* RuSi (Pm-3m), free-standing 0.56 nm diameter [111] nanowire, 10 atoms per repeat, as Ru5Si5: r²SCAN (remark: magnetic here, unlike the bulk, perhaps spuriously) g(E_F), electronic density of states per atom at the Fermi level 0.316 states/(eV atom)
* Ta (Im-3m), free-standing 1.87 nm thick (110) film, 8 atomic layers: PBEsol + non-self-consistent spin-orbit coupling on rescaled r2SCAN geometries g(E_F), electronic density of states per atom at the Fermi level 1.27 states/(eV atom)
* cubic tantalum nitride (No. 225), H randomly substituted for N, N-site fraction 24%, overall site fraction 12.0/100: LDA on PBEsol geometries (remark: the perfect host distorts too) g(E_F), electronic density of states per atom at the Fermi level 0.29 states/(eV atom)
* CoSi (P213), antisite disorder, long-range order parameter 0.50, where 1 is ordered and 0 random, begun with parallel moments: r2SCAN on PBEsol geometries (remark: the lattice partly rebuilt itself on relaxing; a cell changed shape, which a film might not allow; not fully relaxed; this functional tends to overestimate metals' moments) g(E_F), electronic density of states per atom at the Fermi level 0.40 states/(eV atom), ΔE per atom with respect to the ideal crystal 0.310 eV per atom
* cubic rhodium (No. 225), boron atoms inserted at random interstitial positions, N_defects/N_sites = 2.9/100: r2SCAN on PBEsol geometries g(E_F), electronic density of states per atom at the Fermi level 1.2 states/(eV atom)
* Cu (Fm-3m), free-standing 0.89 nm thick (100) film, 5 atomic layers: RPBE on rescaled r2SCAN geometries g(E_F), electronic density of states per atom at the Fermi level 0.317 states/(eV atom)
* hexagonal vanadium disilicide (No. 180), random distribution of silicon vacancies, Si-site fraction 9%, overall site fraction 5.8/100: PBEsol g(E_F), electronic density of states per atom at the Fermi level 0.52 states/(eV atom)
* orthorhombic platinum silicide (No. 62), freestanding 0.9-nm-thick (010)-oriented thin film, number of atomic layers N = 5: RPBE on rescaled r2SCAN geometries g(E_F), electronic density of states per atom at the Fermi level 0.314 states/(eV atom)